When Ba₂Ca₃Si₂N₆ [C2/c] is calculated with r2SCAN meta-GGA, the shear modulus G is 45 GPa and the Young's modulus (Y) is 117 GPa. We ran r2SCAN meta-GGA on BiAlO₃ [R3̄] and found that its shear modulus G is 27 GPa and its Young's modulus (Y) is 64 GPa. We ran r2SCAN meta-GGA on Ba2Sr6Hf2Sn2O14SeS [C2] and found that its shear modulus G is 61 GPa and its Young's modulus (Y) is 153 GPa. We ran r2SCAN+rVV10 on K₄Bi₂S [C2/m] and found that its shear modulus G is 11 GPa and its Young's modulus (Y) is 28 GPa. When Ba₂CdSeO₆ [Fm3̄m] is calculated with r2SCAN meta-GGA, the shear modulus G is 67 GPa and the Young's modulus (Y) is 171 GPa. When TiPt₂Zn [I4/mmm] is calculated with r2SCAN meta-GGA, the shear modulus G is 85 GPa and the Young's modulus (Y) is 226 GPa. We ran r2SCAN meta-GGA on RbSc₃Hf₂N₆ [P3̄m1] and found that its shear modulus G is 110 GPa and its Young's modulus (Y) is 271 GPa. When silicon diselenide [I4̄3m] is calculated with r2SCAN meta-GGA, the shear modulus G is 11 GPa and the Young's modulus (Y) is 27 GPa.